{"compound": "ε-ZnO₂H₂", "method": "r2SCAN+D4", "bulk modulus [GPa]": 48}
{"compound": "V₃CaO₅", "space_group": "Cmcm, no. 63", "method": "DFT (r2SCAN)", "bulk modulus [GPa]": 179}